Computed values

[r2SCAN+rVV10 with HSE06 band edges] BiScTe3 (R3m), Sn on Bi's site, in the growth that favours it most: defect formation enthalpy with the Fermi energy at midgap = -0.46 eV
[HSE06] BiS₂ (C2/m, monoclinic), (010)-oriented surface, top layer BiS₂, then BiS₂, from the bulk band edges: ionisation energy = 5.56 eV